DFT results

## α-cristobalite SiO2(101) with 4.9 F per nm², etch step (*O)2SiF2 + H(g) → (*O)SiHF2 + *O• (H• breaking the Si-O back bond, from the Si side; once the site has reacted with 1 HF), 1.63 nm² cell
HSE06-D3(BJ)//r²SCAN+rVV10 with a ωB97M-V cluster correction results
remark: r2SCAN+rVV10 missed its lab check on barriers; semilocal DFT tends to lower or remove radicals' barriers
backward reaction barrier: 0.94 eV